## GeS in Amm2, neutral H interstitial defect (H_i), calculated in a cell of 24 atoms
r2SCAN+rVV10 results
electronic density of states near the Fermi level (within about 0.4 eV): 0.143 states/eV per atom

## Fe6BSiGe in P-6
DFT (LDA) results
electronic density of states near the Fermi level (within about 0.4 eV): 0.735 states/eV per atom
degree of spin polarisation around E_F: -42.44 %
largest on-site spin moment: 2.197 μB

## CoNi3Ge2Si2 in Amm2, Al dopant on a Co site (AlCo), 1 of 4 replaced
r2SCAN+rVV10 results
electronic density of states near the Fermi level (within about 0.4 eV): 0.307 states/eV per atom

## CoAgAl3 in P3m1, Fe dopant on an Al site (FeAl) (9-fold site), 1 of 27 replaced
DFT-r2SCAN results
electronic density of states near the Fermi level (within about 0.4 eV): 0.300 states/eV per atom
degree of spin polarisation around E_F: -3.14 %
M_tot per cell: 4.066 μB
largest on-site spin moment: 3.136 μB